Computed values

We ran HSE06 on the (110) tetragonal Ni$_2$AgSi surface (P4/mmm) (t$_{film}$ = 3.9 Å) (remark: doubtful: it includes the strain energy of another functional's geometry) and found that its surface energy σ is 1.42 J/m2. When the (100) tetragonal K$_2$NaTiOF$_5$ surface (I4mm) (t$_{film}$ = 8.8 Å) is calculated with HSE06, the surface energy σ is 0.40 J/m2.